Computed values

orthorhombic NbTlB<sub>2</sub>O<sub>6</sub> (Pna2<sub>1</sub>)
functional: r2SCAN meta-GGA
m*<sub>DOS</sub> (electrons): 1.2 m_e
electron effective density of states (Nc) at room temperature: 3.2e+19 per cm³
energy separation between the two lowest conduction bands: 0.02 eV
m<sub>h</sub>: 2.3 m_e
hole density-of-states effective mass: 4.0 m_e
N<sub>v</sub> at room temperature: 2e+20 per cm³

orthorhombic Ba<sub>6</sub>Sb<sub>3</sub>O (Cmc2<sub>1</sub>)
functional: r2SCAN+rVV10
Ba 5d contribution to N(E<sub>F</sub>) in states per eV per Ba atom: 0.29
Sb 5s contribution to N(E<sub>F</sub>) in states per eV per Sb atom: 0.019
Sb 5p contribution to N(E<sub>F</sub>) in states per eV per Sb atom: 0.073
O 2p contribution to N(E<sub>F</sub>) in states per eV per O atom: 0.020

orthorhombic Sn<sub>5</sub>Mg<sub>3</sub> (Cmmm)
functional: r2SCAN meta-GGA
theoretical band gap with SOC: 0.00 eV

trigonal IrBr<sub>3</sub> (P-31m)
functional: r2SCAN+rVV10
Ir–Br nearest-neighbor distance: 2.49 Å

rhombohedral KSr<sub>3</sub>C<sub>4</sub>O<sub>12</sub> (R32)
functional: r2SCAN meta-GGA
mean Bader atomic volume of potassium: 20.4 Å^3
mean Bader atomic volume of strontium: 17.9 Å^3
mean Bader atomic volume of carbon: 3.5 Å^3
mean Bader atomic volume of oxygen: 18.3 Å^3

trigonal YGdRb<sub>2</sub>Se<sub>4</sub> (P-3m1)
functional: r2SCAN+rVV10
total magnetic moment per atom: 0.00 μ_B/atom

EuIrSiN (P4/nmm)
functional: r2SCAN meta-GGA
theoretical band gap with SOC: 0.00 eV

monoclinic Zr<sub>2</sub>MnNaF<sub>11</sub> (C2/m)
functional: r2SCAN+U
occupation n_3d per Mn atom: 5.1
mean energy of the filled manganese 3d states measured from the valence band edge: -1.33 eV
occupation n_4d per Zr atom: 1.5
mean energy of the filled zirconium 4d states measured from the valence band edge: -5.28 eV
occupation n_2p per F atom: 5.6
mean energy of the filled fluorine 2p states measured from the valence band edge: -4.13 eV

orthorhombic Zn<sub>2</sub>Mg<sub>5</sub>Ca (Immm)
functional: r2SCAN meta-GGA
bandwidth of hyperbolic dispersion: 0.00 eV
mean imaginary part of the interband dielectric function from 800 to 2500 nm: 41

rhombohedral Sn<sub>2</sub>InK<sub>6</sub> (R-3m)
functional: r2SCAN meta-GGA
D(E<sub>F</sub>): 0.36 per eV per atom

monoclinic C<sub>14</sub>H<sub>10</sub>ClN<sub>3</sub>Pd (C2/c)
functional: r2SCAN+rVV10 shifted to the HSE06 gap
theoretical onset energy in excess of the band gap E<sub>g</sub>: 0.03 eV
direct absorption onset at α = 10 μm⁻¹: 2.71 eV
589 nm absorption coefficient due to k-conserving transitions: 0.00 per μm
theoretical maximum power conversion efficiency of a 0.5 μm thick solar cell from direct absorption: 8.9 %

monoclinic V<sub>2</sub>BaF<sub>12</sub> (C2)
functional: HSE06 hybrid DFT
theoretical direct gap E<sub>g</sub>^dir: 4.98 eV
theoretical band gap with SOC: 4.97 eV

tetragonal Pt<sub>4</sub>Co<sub>5</sub> (I4/mmm)
functional: r2SCAN meta-GGA
shear modulus G: 78.5 GPa
elastic modulus: 211 GPa
Poisson ratio (ν): 0.35
calculated density: 15.1 g/cm3
inverse volume compressibility: 229 GPa
universal elastic anisotropy index: 1.9

Ta4VW3 (Pmmm)
functional: r2SCAN meta-GGA
modulus of the V atomic spin moment with SO coupling: 1.49 Bohr magnetons

cubic NiMgAg<sub>2</sub>F<sub>6</sub> (Fm-3m)
functional: HSE06 hybrid DFT
theoretical bandgap: 3.68 eV

monoclinic PaMnCsSe<sub>4</sub> (P2<sub>1</sub>/m)
functional: r2SCAN+rVV10
modulus of the Mn atomic spin moment with SO coupling: 3.98 Bohr magnetons
modulus of the Pa atomic spin moment with SO coupling: 0.16 Bohr magnetons

beta-GaO<sub>2</sub>H
functional: r2SCAN meta-GGA
mean Bader atomic volume of gallium: 7.1 Å^3
mean Bader atomic volume of oxygen: 11.6 Å^3
mean Bader atomic volume of hydrogen: 1.2 Å^3

hexagonal SnNb<sub>4</sub>C<sub>2</sub>S (P-6m2)
functional: r2SCAN meta-GGA
occupation n_2p per C atom: 3.2
centroid of the occupied C 2p PDOS (E<sub>F</sub> = 0): -4.89 eV
occupation n_3p per S atom: 4.5
centroid of the occupied S 3p PDOS (E<sub>F</sub> = 0): -5.88 eV

rhombohedral RuTlF<sub>6</sub> (R-3m)
functional: HSE06 hybrid DFT
theoretical direct gap E<sub>g</sub>^dir: 2.73 eV

tetragonal Zr<sub>2</sub>Ge (I4/mcm)
functional: r2SCAN meta-GGA
remark: metallic, and in good metals electrons carry most of the heat
Wiedemann–Franz electronic thermal conductivity at room temperature: 34 W m⁻¹ K⁻¹
K/μ: 1.42
longitudinal speed of sound: 5.91 km/s
transverse speed of sound: 3.56 km/s
mean sound velocity v<sub>m</sub>: 3.94 km/s
T<sub>Debye</sub>: 432 K
theoretical minimum κ<sub>L</sub>: 0.98 W m⁻¹ K⁻¹

trigonal NiHgBaF<sub>6</sub> (P-31c)
functional: r2SCAN+U shifted to the HSE06 gap
direct absorption onset at α = 1 μm⁻¹: 4.75 eV
theoretical onset energy in excess of the band gap E<sub>g</sub>: 0.55 eV
direct absorption onset at α = 10 μm⁻¹: 6.25 eV
589 nm absorption coefficient due to k-conserving transitions: 0.00 per μm
theoretical maximum power conversion efficiency of a 0.5 μm thick solar cell from direct absorption: 0.0 %

monoclinic PbNa<sub>4</sub>Ge<sub>2</sub>Te<sub>6</sub> (C2)
functional: r2SCAN+rVV10 shifted to the HSE06 gap
theoretical onset energy in excess of the band gap E<sub>g</sub>: 0.33 eV
direct absorption onset at α = 10 μm⁻¹: 2.26 eV
589 nm absorption coefficient due to k-conserving transitions: 3.6 per μm
theoretical maximum power conversion efficiency of a 0.5 μm thick solar cell from direct absorption: 20.4 %

hexagonal AlZnV<sub>4</sub>N<sub>2</sub> (P-6m2)
functional: r2SCAN meta-GGA
mean Bader atomic volume of vanadium: 10.4 Å^3
mean Bader atomic volume of zinc: 16.6 Å^3
mean Bader atomic volume of aluminum: 15.8 Å^3
mean Bader atomic volume of nitrogen: 9.5 Å^3

Th2N2Se (P63/mmc)
functional: r2SCAN shifted to the HSE06 gap
refractive index at 589 nm (E ⊥ c): 2.77
real part of the refractive index for E ∥ c at 589 nm: 2.82

tetragonal Zn<sub>2</sub>Ni<sub>5</sub>Ti (I4/mmm)
functional: r2SCAN meta-GGA
theoretical bandgap: 0.00 eV

Ba3Sc2O7 (I4/mmm)
functional: r2SCAN meta-GGA
real part of the dielectric function at 633 nm: 1.0
ε″(633 nm): 0.86

monoclinic UNa<sub>2</sub>Te<sub>2</sub>O<sub>10</sub> (C2/m)
functional: r2SCAN meta-GGA
m*<sub>DOS</sub> (electrons): 29 m_e
electron effective density of states (Nc) at room temperature: 3.9e+21 per cm³
energy separation between the two lowest conduction bands: 0.00 eV
m<sub>h</sub>: 12 m_e
hole density-of-states effective mass: 17 m_e
N<sub>v</sub> at room temperature: 1.8e+21 per cm³

Pd5Ga (Cmmm)
functional: r2SCAN meta-GGA
plasma energy ħω_p: 4.74 eV
rms band velocity at the Fermi level: 3.77 ×10⁵ m/s
interconnect figure of merit ρλ: 10.1 ×10⁻¹⁶ Ω m²
lowest plasma frequency ω<sub>p</sub>: 3.97 eV
largest principal plasma frequency: 5.55 eV
electrical resistivity times electron mean free path (ρ·λ) for transport along the best axis: 7.31 ×10⁻¹⁶ Ω m²

Ag6MgF12 (R-3)
functional: r2SCAN meta-GGA
calculated density: 5.58 g/cm3

triclinic Ni<sub>2</sub>Mn<sub>3</sub>CrP<sub>6</sub>O<sub>24</sub> (P1)
functional: r2SCAN+U
m*<sub>DOS</sub> (electrons): 2.0 m_e
electron effective density of states (Nc) at room temperature: 7.1e+19 per cm³
spacing of the two lowest conduction bands in the spin channel of the CBM: 0.39 eV
E<sub>CBM</sub>(opposite spin) − E<sub>CBM</sub>: 0.24 eV
m<sub>h</sub>: 3.2 m_e
hole density-of-states effective mass: 3.8 m_e

Sc3Pd12In (P4/mmm)
functional: r2SCAN meta-GGA
ΔH<sub>f</sub>: -0.77 eV/atom

pyrite-type RuTe<sub>2</sub>
functional: r2SCAN meta-GGA
bulk modulus: 120 GPa